clean ruthenium (0001) versus OH-terminated amorphous HfO2 (6.7 OH/nm²), initial uptake of methoxo(methyl)bis(methylcyclopentadienyl)hafnium with no inhibitor, p_precursor = 10 Pa
functional: transition-state theory on optB88-vdW//r²SCAN+rVV10 (no better than guessing on published processes)
remark: r2SCAN+rVV10 missed its lab check on sticking probabilities; first steps on ideal surfaces, not a film's selectivity; one patch of a glass that a learned potential made; the limits are for a further step that takes 1 s or no time; this approach missed its lab check on selectivity; uptake on HfO2 may be too low; uptake on Ru(0001) may be too high
lower bound on the orders of magnitude by which uptake is faster on Ru(0001) than on HfO2 at 150 °C: 0.0
lower bound on the orders of magnitude by which uptake is faster on Ru(0001) than on HfO2 at 250 °C: 0.0
log10(uptake rate on Ru(0001) / uptake rate on HfO2) at 150 °C, upper limit: 1.1
log10(uptake rate on Ru(0001) / uptake rate on HfO2) at 250 °C, upper limit: 2.1